{"compound": "4H-silicon carbide", "space_group": "P6_3mc", "system": "substitutional fluorine impurity at the carbon site adjacent to a substitutional vanadium impurity at the silicon site, 4H polytype, charge +2, spin 1, on the hexagonal site of C and the quasi-cubic site of Si, about C1 symmetry, nucleus: V with 3 C at 1.99 to 2.03 Å and 1 F at 2.06 Å, part of the defect and with the most spin", "method": "hybrid DFT (HSE06)", "remark": "not checked against measurements", "quadrupole coupling eQVzz/h of ⁵¹V [MHz]": -5.97, "field-gradient asymmetry η": 0.24}